Calculated properties

We ran LDA (VWN) on Mg4AuAg2 in R-3m and found that its density of states within about 0.2 eV of the Fermi level is 0.285 states/eV per atom.
We ran DFT (LDA) on tetragonal TiNiSb in P4/nmm, no. 129 and found that its density of states within about 0.2 eV of the Fermi level is 0.687 states/eV per atom.
We ran MACE-MPA-0 (machine-learned potential) on hexagonal Sc$_3$Si$_5$ in P$\bar{6}$2m, no. 189 and found that its elastic constant C44 is 81.01 GPa, its Poisson's ratio (Hill average) is 0.215, its longitudinal speed of sound in a polycrystal is 7.229 km/s, its transverse speed of sound in a polycrystal is 4.354 km/s and its elastic Debye temperature is 560.0 K.
When tetragonal Rh$_2$CdIn in P4/mmm, no. 123 is calculated with HSE03, the lowest optical phonon at the zone centre (negative if imaginary) is 129.9 cm⁻¹.
We ran optB88-vdW on rhombohedral ordered InP$_{0.75}$As$_{0.25}$ in R$\bar{3}$m, no. 166 (remark: doubtful: it includes the strain energy of another functional's geometry) and found that its formation energy is -0.01 eV per atom.
When tetragonal Sn$_2$HfO$_4$ in P4$_2$/mbc, no. 135 is calculated with DFT-HSE06, the computed band gap is 2.71 eV.
When SrTiPt2In in I-4m2 is calculated with DFT-r2SCAN, the volume is 21.7 Å³ per atom.
When GaSnSb in P-3m1 is calculated with DFT (LDA), the density of states within about 0.2 eV of the Fermi level is 0.045 states/eV per atom, the shear modulus (Hill average) is 29.37 GPa, the Young's modulus (Hill average) is 73.71 GPa, the elastic constant C11 is 91.39 GPa, the elastic constant C12 is 29.42 GPa and the elastic constant C13 is 26.85 GPa.